Calculated properties

[DFT-PBEsol] hR24-WB3 (R-3m, #166): density of states within about 0.2 eV of the Fermi energy = 0.097 states/eV per atom, isotropic shear modulus μ (Hill approximation) = 247.2 GPa, Hill Young's modulus EH = 582.0 GPa, elastic tensor component C11 = 651.7 GPa, elastic tensor component C12 = 109.2 GPa, elastic tensor component C13 = 179.7 GPa
[DFT-HSE06] Au-Mg compound AuMg5 (P-62m, #189): density of states within about 0.2 eV of the Fermi energy = 0.225 states/eV per atom
[LDA+SOC] CaScS2 (calcium scandium sulfide) (P4/mmm, #123), constrained to the CaYS2 lattice: density of states within about 0.2 eV of the Fermi energy = 0.429 states/eV per atom, mean Fermi velocity ⟨vF⟩ = 5.307 10⁵ m/s
[WC] Ir (I4/mmm, #139): density of states within about 0.2 eV of the Fermi energy = 1.187 states/eV per atom, mean Fermi velocity ⟨vF⟩ = 6.554 10⁵ m/s
[PBEsol+SOC] Hf-Pd compound Hf5Pd3 (P4/mmm, #123), constrained to the Hf5Ni3 lattice: density of states within about 0.2 eV of the Fermi energy = 0.738 states/eV per atom
[DFT-r2SCAN] Sr-Au-In-Sn compound SrAu2InSn (Imm2, #44): density of states within about 0.2 eV of the Fermi energy = 0.446 states/eV per atom
[DFT-r2SCAN] 1T-NbTe2 (P-3m1), at 0.5 GPa: density of states within about 0.2 eV of the Fermi energy = 0.621 states/eV per atom, mean Fermi velocity ⟨vF⟩ = 4.619 10⁵ m/s
[r2SCAN+rVV10] Nb-Pt compound NbPt (Amm2, #38): density of states within about 0.2 eV of the Fermi energy = 0.860 states/eV per atom
[DFT-PBEsol] Nb-Ti-Mo compound Nb2TiMo (F-43m, #216): density of states within about 0.2 eV of the Fermi energy = 1.466 states/eV per atom, mean Fermi velocity ⟨vF⟩ = 4.522 10⁵ m/s, isotropic shear modulus μ (Hill approximation) = 34.92 GPa, Hill Young's modulus EH = 98.58 GPa, elastic tensor component C11 = 266.3 GPa, elastic tensor component C12 = 145.6 GPa
[DFT-HSE06] Pt-Co-Al compound PtCo3Al4 (P4/mmm, #123): density of states within about 0.2 eV of the Fermi energy = 0.141 states/eV per atom, isotropic shear modulus μ (Hill approximation) = 125.0 GPa, Hill Young's modulus EH = 311.2 GPa, elastic tensor component C11 = 407.4 GPa, elastic tensor component C12 = 79.85 GPa, elastic tensor component C13 = 133.5 GPa
[DFT-r2SCAN] B4N3As (P3m1, #156), biaxially strained by +1.2% in the (0001) plane: density of states within about 0.2 eV of the Fermi energy = 0.121 states/eV per atom, direction-averaged in-plane stress σip (positive for tension) = 3.257 GPa
[r2SCAN+SOC] Rb4SnP2 (rubidium tin phosphide) (R-3m, #166): density of states within about 0.2 eV of the Fermi energy = 1.142 states/eV per atom
[HISS] ScPdCuGe2 (scandium palladium copper germanide) (I-4m2, #119), biaxially strained by -3.6% in the (001) plane: density of states within about 0.2 eV of the Fermi energy = 0.278 states/eV per atom, ΔE vs. the undeformed cell = 21.95 meV/atom, direction-averaged in-plane stress σip (positive for tension) = -6.553 GPa
[TM] NbTaSi2C4 (P3m1, #156), biaxially strained by -4.5% in the (10-10) plane (remark: doubtful): density of states within about 0.2 eV of the Fermi energy = 0.319 states/eV per atom
[r2SCAN+SOC] Nb-Cr-Mo compound Nb2Cr3Mo (R-3m, #166), biaxially strained by +1% in the (0001) plane: density of states within about 0.2 eV of the Fermi energy = 1.096 states/eV per atom, ΔE vs. the undeformed cell = 2.667 meV/atom, direction-averaged in-plane stress σip (positive for tension) = 2.748 GPa
[rev-vdW-DF2] Ta-In compound Ta3In (P4/mmm, #123), (100) plane strained biaxially by +2.4%, remaining dimensions unchanged: density of states within about 0.2 eV of the Fermi energy = 0.571 states/eV per atom, mean Fermi velocity ⟨vF⟩ = 3.551 10⁵ m/s, ΔE vs. the undeformed cell = 21.68 meV/atom, direction-averaged in-plane stress σip (positive for tension) = 7.231 GPa